Within B2GP-PLYP-D3(BJ)//ωB97X-D3(BJ), the dissociative attachment process e + Si2H6 → H + Si2H5⁻ in the gas phase (remark: not checked against measurements) is found to have a thermochemical threshold energy at 0 K of 2.01 eV.

Within harmonic transition-state theory on r²SCAN+rVV10//rev-vdW-DF2, the reaction SiIN(CH3)2* → N(CH3)2* + SiI* on Si-terminated C54-TiSi2(111) (remark: the same calculation in rev-vdW-DF2 missed its lab check on barriers; a lower minimum than the products' lies just after the saddle) is found to have a log10 of the backward rate constant in s⁻¹ (300 °C, per site at unit coverages) of 8.8.

gaseous InMe2(NHtBu) (name: (tert-butylamido)dimethylindium) was studied in ωB97M-V//ωB97X-D3(BJ), where its In 5p share of the extra electron's orbital in the relaxed anion equals 41 %, its In 5s share of the extra electron's orbital in the relaxed anion equals 21 %, its C 2p share of the extra electron's orbital in the relaxed anion equals 10 %, its N 2p share of the extra electron's orbital in the relaxed anion equals 8 %, its H 1s share of the extra electron's orbital in the relaxed anion equals 5 % and its share of the extra electron's orbital in the relaxed anion that lies outside the free atoms' occupied shells equals 11 %.

Within ωB97X-D3(BJ), the gas-phase reaction CH3CH2OH + cyclo[NHSiH2NHSiH2] → CH3CH2OSiH2NHSiH2NH2 (second reactant: a molecular model of a silazane ring of two Si; surface modeled: silicon nitride) (remark: a structure keeps a stray imaginary mode) is found to have an activation entropy at 298 K and 1 bar (from separated reactants, singlet path) of -176.7 J/(mol K) and a zero-point contribution to the activation enthalpy (from separated reactants, singlet path) of 2.6 kJ/mol.

Within HISS, substitutional Cl at the O site in a-InGaZnO with In:Ga:Zn = 1:1:2 (O site with initial bond lengths O–Zn = 1.94 and 2.00 Å, O–In = 2.12 Å, O–Ga = 2.14 Å) (remark: a learned potential made the glass; not checked against measurements; one site in one model; includes a lasting rearrangement of the glass) is found to have a transition level below conduction band (+1/-1) of -0.37 eV.

Within B3LYP-D4/C-PCM with no outer waters, aqueous [ZrF(H2O)7]³⁺ (dodecahedral, singlet) is found to have a O-H bond length of the most positive H of 0.972 Å, a zero-point energy of 468.1 kJ/mol and a coordination number of Zr of 8.

Within HSE, interstitial F next to interstitial H in monoclinic ZrO2 (P21/c) (in its lowest form at each charge) (remark: the supercell may bias an open shell's anisotropy; not checked against measurements) is found to have a lowest principal value of the elastic dipole (positive if it expands the crystal) (charge +1, Fermi level at the valence band top) of -1.1 eV, a middle principal value of the elastic dipole (positive if it expands the crystal) (charge +1, Fermi level at the valence band top) of 3.0 eV and a highest principal value of the elastic dipole (positive if it expands the crystal) (charge +1, Fermi level at the valence band top) of 9.0 eV.

Bis(ethylbenzene)molybdenum adsorbed on a full inhibitor layer of acetylacetone (enol) (bound by Hacac + NH2* → C5H7O2* + NH3; 3.4 per nm²), less one molecule per cell, on amorphous Si3N4, surface groups: 4.3 NH2/nm² + 4.3 NH/nm² (in-plane cell area 1.16 nm², pressure of the gas 10 Pa) was studied in transition-state theory on r²SCAN+rVV10 (remark: not checked against measurements; crowded by its periodic images; one patch of a glass that a learned potential made; the slab has a lower form; with estimated vibrations), where its log10 of the equilibrium fractional coverage by the intact molecule, ignoring reactions (250 °C) equals -6.3.

SiF3I adsorbed on Si-terminated tetragonal WSi2(112) was studied in rev-vdW-DF2 (remark: this method missed its lab check), where its adsorption energy (negative if bound) equals -0.38 eV and its formation energy (against HF(g), SiH4(g), HI(g) and H2(g)) equals -4.80 eV.

gaseous CFCl2I⁺ (doublet, cation of: dichlorofluoroiodomethane) was studied in ωB97X-D3(BJ), where its largest Cl-C-F angle equals 113 degrees, its smallest Cl-C-I angle equals 93 degrees, its largest Cl-C-I angle equals 113 degrees and its F-C-I angle equals 109 degrees.

gaseous MgCl(SH)⁻ (doublet, anion of: chloro(sulfanyl)magnesium) was studied in ωB97X-D3(BJ), where its Hirshfeld charge on the Mg atom equals 0.00 e, its Hirshfeld charge on the Cl atom equals -0.51 e, its Hirshfeld charge on the sulfanyl ligand equals -0.49 e, its Hirshfeld spin population on the Mg atom equals 0.87, its Hirshfeld spin population on the Cl atom equals 0.05 and its Hirshfeld spin population on the sulfanyl ligand equals 0.08.

SiClF2* → SiF2* + Cl* on Co/Si-terminated CoSi(100) was studied in r²SCAN+rVV10//rev-vdW-DF2 (remark: not checked against measurements; the slab's lower magnetic state isn't used), where its reaction energy (each species adsorbed separately) equals 0.20 eV.

the gas-phase dissociative ionization e⁻ + SiCl3(OPh) → SiCl3⁺ + OPh + 2 e⁻ was studied in ωB97M-V//ωB97X-D3(BJ) (remark: not checked against measurements), where its thermochemical threshold energy at 0 K equals 11.99 eV.

Within RPBE//rev-vdW-DF2, the reaction Al(CH3CH(CH2)CH3)3F* + RuF4* → Al(CH3CH(CH2)CH3)2F* + Ru(CH3CH(CH2)CH3)F4* on Al-terminated RuAl(100) (remark: the barrier may be too low, as DFT didn't follow the whole path) is found to have an activation barrier from the separately adsorbed reactants of 1.25 eV.

gaseous HfCl(NH2)2⁺ (singlet, cation of: diamidochlorohafnium) was studied in ωB97X-D3(BJ), where its Hf-Cl distance equals 2.295 Å, its Hf-N distance (center to ligand) equals 1.970 Å, its Cl-Hf-N angle equals 116 degrees and its N-Hf-N angle equals 112 degrees.

Within r²SCAN-D4/SMD//B3LYP-D4 with no outer waters, the aqueous half-reaction [Co(OH)(H2O)5]²⁺ + H⁺ + e⁻ ⇌ [Co(H2O)6]²⁺ (remark: the same calculation in ωB97M-V/SMD missed its lab check; the method's mean absolute error on like measurements is 0.26 V) is found to have a standard reduction potential vs SHE of 1.67 V.

Within HSE06 on r²SCAN geometries, a Zn atom (bonded to 4 O; 3.50 Å from the defect) at interstitial H (charge -1; as H on metal; nearest metals Zn at 1.7 Å, In at 2.0 Å, Zn at 3.0 Å, In at 3.0 Å and Zn at 3.5 Å) in amorphous 2:1:3 indium-gallium-zinc oxide (remark: such values missed their lab check; a learned potential made the glass; usually not the lowest form at this charge) is found to have a quadrupole coupling C_Q of ⁶⁷Zn of -26.6 MHz.

Within r²SCAN, orthorhombic NiBi3 (No. 62) (r²SCAN geometry, b < a < c setting) (remark: without dispersion, so weakly bound layers or chains may lie too far apart) is found to have a ballistic conductance per area (across the (001) plane) of 0.248 ×10¹⁵ S/m², a ballistic conductance per area (across the (100) plane) of 0.223 ×10¹⁵ S/m², a ballistic conductance per area (across the (010) plane) of 0.460 ×10¹⁵ S/m², a ballistic conductance per area (across the (110) plane) of 0.432 ×10¹⁵ S/m², a ballistic conductance per area (across the (101) plane) of 0.234 ×10¹⁵ S/m² and a ballistic conductance per area (across the (011) plane) of 0.441 ×10¹⁵ S/m².

Cu substituting for Si at the Σ11 (113)[1-10] symmetric tilt grain boundary in fluorite CoSi2 (one solute atom per 0.94 nm²) was studied in RPBE (remark: not checked against measurements; the fracture surfaces are metastable), where its Rice-Wang change in the work of separation per solute atom (negative if embrittling) (solute left where the cleavage finds it) equals 0.60 eV.

A Ga atom (bonded to 3 C, and to 2 Ni of the surface) of intact adsorbed GaMe3 on bare NiSi(010), in the setting Pnma, whose b is the shortest axis (coverage 0.89 per nm²) was studied in r²SCAN on r²SCAN+rVV10 geometries (remark: the thin slab distorts; the surface is metastable, as it has a lower form; at best metastable, as a reacted form is lower), where its Bader charge of Ga (ground state) equals 1.08 e, its Bader charge of Ga (with the core hole, counting its charge) equals 1.16 e and its adsorbate's gain of Bader electrons with the core hole (which overstates the charge transfer) equals 0.74.

Within r²SCAN, an O atom (bonded to 1 In and 3 Zn; 3.27 Å from the defect) at an O vacancy (charge +2; the missing O was bonded to 2 In and 2 Zn; nearest metals Zn at 2.1 Å, In at 2.3 Å, In at 2.5 Å, Zn at 3.0 Å and Zn at 3.1 Å) in In-Zn-O in the amorphous phase (In:Zn at. ratio 1:1) (remark: such values missed their lab check; a learned potential made the glass) is found to have a quadrupole coupling C_Q of ¹⁷O of 3.00 MHz and a field-gradient asymmetry η of 0.73.

An O atom (bonded to 1 Ga and 2 Zn; 2.47 Å from the defect) at an O vacancy (charge 0; the missing O was bonded to 1 In, 2 Ga and 1 Zn; nearest metals Ga at 1.6 Å, In at 1.7 Å, Ga at 2.1 Å, Zn at 2.5 Å and Zn at 3.6 Å) in amorphous 1:2:1 indium-gallium-zinc oxide was studied in HSE06 on r²SCAN geometries (remark: such values missed their lab check; a learned potential made the glass), where its quadrupole coupling C_Q of ¹⁷O equals 4.23 MHz.

Within HSE, C on Si's site near the interface of nitrided SiO2 on 4H-SiC(11-20) (0.9 Å into the 4H-SiC from interface 2, at a site bonded to 1 C + 2 N + 1 O) (remark: one site in one model; this method missed its lab check) is found to have a transition level above valence band of 4H-SiC (+1/0) of 0.00 eV, a transition level below conduction band of 4H-SiC (+1/0) of 3.14 eV, a transition level above valence band of amorphous SiO2 (+1/0) of 2.60 eV and a transition level below conduction band of amorphous SiO2 (+1/0) of 4.88 eV.

a pair of neutral Ar and Os atoms in vacuum (lowest-energy electronic solution found, vs. two non-interacting atoms) was studied in scalar-relativistic MP2 (remark: not checked against measurements; lacks spin-orbit coupling, which matters here), where its interaction energy (2.8 Å apart) equals 0.253 eV, its interaction energy (3 Å apart) equals 0.129 eV and its interaction energy (3.25 Å apart) equals 0.039 eV.